formula & symmetry & system & method & result \\
\hline
ZrHfSSeTe$_{2}$ & P3m1, no. 156 & superlattice, 1/1 stacking & PBE+D3(BJ) & density ρ 6.789 g cm⁻³; average nearest-neighbor distance 2.699 angstrom; lattice constant a 3.781 angstrom; lattice constant c 12.56 angstrom; mean Hf–neighbor distance (3 nearest neighbors) 2.654 angstrom; mean Zr–neighbor distance (3 nearest neighbors) 2.546 angstrom \\
ordered In0.5Al0.25Ga0.25Sb & #6 & 2/2 superlattice & r2SCAN & density ρ 5.251 g cm⁻³; average nearest-neighbor distance 2.709 angstrom; lattice constant a 9.010 angstrom; b 4.499 angstrom; lattice constant c 12.69 angstrom; interaxial angle β in the conventional cell 90.11 degrees \\
AlInN$_{2}$ & I$\bar{4}$2d, no. 122 & - & PBE & density ρ 5.409 g cm⁻³; average nearest-neighbor distance 1.981 angstrom; lattice constant a 4.742 angstrom; lattice constant c 9.276 angstrom; mean In–neighbor distance (4 nearest neighbors) 2.179 angstrom \\
Li2TaNbO6 & R3 & 1 + 1 superlattice & PBE & density ρ 5.873 g cm⁻³; average nearest-neighbor distance 1.940 angstrom; lattice constant a 5.189 angstrom; lattice constant c 13.96 angstrom; mean Nb–neighbor distance (3 nearest neighbors) 1.901 angstrom; mean Ta–neighbor distance (3 nearest neighbors) 1.912 angstrom \\
Ga$_{2}$AsP & P$\bar{4}$m2, no. 115 & superlattice, 3/3 stacking & r2SCAN & density ρ 4.746 g cm⁻³; average nearest-neighbor distance 2.402 angstrom; lattice constant a 3.931 angstrom; lattice constant c 16.67 angstrom; mean P–neighbor distance (4 nearest neighbors) 2.379 angstrom; mean As–neighbor distance (4 nearest neighbors) 2.435 angstrom \\
ZrHf & P$\bar{3}$m1, no. 164 & superlattice, 2/2 stacking & PBE & density ρ 9.768 g cm⁻³; average nearest-neighbor distance 3.143 angstrom; lattice constant a 3.214 angstrom; lattice constant c 10.25 angstrom; mean Hf–neighbor distance (12 nearest neighbors) 3.179 angstrom; mean Zr–neighbor distance (12 nearest neighbors) 3.199 angstrom \\
GaInSb$_{2}$ & P3m1, no. 156 & superlattice, 4/4 stacking & r2SCAN & density ρ 5.535 g cm⁻³; average nearest-neighbor distance 2.731 angstrom; lattice constant a 4.477 angstrom; lattice constant c 29.59 angstrom; mean In–neighbor distance (4 nearest neighbors) 2.800 angstrom; mean Ga–neighbor distance (4 nearest neighbors) 2.708 angstrom \\
HfSi$_{2}$C$_{3}$ & P6$_{3}$mc, no. 186 & - & PBE & density ρ 6.063 g cm⁻³; average nearest-neighbor distance 1.946 angstrom; lattice constant a 3.237 angstrom; lattice constant c 16.34 angstrom; mean Hf–neighbor distance (4 nearest neighbors) 2.130 angstrom \\
Al3Ga3P2As2Sb2 & Pc & 2 + 2 superlattice & PBEsol & density ρ 4.343 g cm⁻³; average nearest-neighbor distance 2.427 angstrom; lattice constant a 5.738 angstrom; b 8.138 angstrom; lattice constant c 13.49 angstrom; interaxial angle β in the conventional cell 115.2 degrees \\
MgCdSeS & Pc & 2 + 2 superlattice & PBEsol & density ρ 4.066 g cm⁻³; average nearest-neighbor distance 2.494 angstrom; lattice constant a 7.194 angstrom; b 8.305 angstrom; lattice constant c 7.194 angstrom; interaxial angle β in the conventional cell 109.7 degrees \\
NbTaCN & P3m1, no. 156 & superlattice, 2/2 stacking & PBE & density ρ 11.06 g cm⁻³; average nearest-neighbor distance 2.233 angstrom; lattice constant a 3.007 angstrom; lattice constant c 11.50 angstrom; mean N–neighbor distance (6 nearest neighbors) 2.258 angstrom; mean C–neighbor distance (6 nearest neighbors) 2.251 angstrom \\
Sn$_{2}$NiCoCu$_{4}$ & Amm2, no. 38 & superlattice, 1/1 stacking & PBE & density ρ 9.107 g cm⁻³; average nearest-neighbor distance 2.577 angstrom; lattice constant a 4.321 angstrom; b 5.354 angstrom; lattice constant c 9.603 angstrom; mean Ni–neighbor distance (12 nearest neighbors) 2.691 angstrom \\
Ti$_{2}$SrBaO$_{6}$ & P4/mmm, no. 123 & superlattice, 1/1 stacking & PBEsol & density ρ 5.654 g cm⁻³; average nearest-neighbor distance 2.121 angstrom; lattice constant a 3.941 angstrom; lattice constant c 7.877 angstrom; mean Ba–neighbor distance (12 nearest neighbors) 2.818 angstrom; mean Sr–neighbor distance (12 nearest neighbors) 2.755 angstrom \\
NbWRe2P4 & Pmm2 & 2 + 2 superlattice & PBEsol & density ρ 11.20 g cm⁻³; average nearest-neighbor distance 2.441 angstrom; lattice constant a 3.174 angstrom; b 12.92 angstrom; lattice constant c 5.590 angstrom; mean W–neighbor distance (6 nearest neighbors) 2.440 angstrom \\
Ag3Au3InSn & P-6m2 & 1 + 1 superlattice & r2SCAN & density ρ 12.73 g cm⁻³; average nearest-neighbor distance 2.924 angstrom; lattice constant a 6.065 angstrom; lattice constant c 4.702 angstrom; mean Sn–neighbor distance (12 nearest neighbors) 2.990 angstrom; mean In–neighbor distance (12 nearest neighbors) 2.989 angstrom \\
PdCo & R$\bar{3}$m, no. 166 & superlattice, 2/2 stacking & PBE & density ρ 10.31 g cm⁻³; average nearest-neighbor distance 2.538 angstrom; lattice constant a 2.681 angstrom; lattice constant c 25.68 angstrom; mean Pd–neighbor distance (12 nearest neighbors) 2.714 angstrom; mean Co–neighbor distance (12 nearest neighbors) 2.610 angstrom \\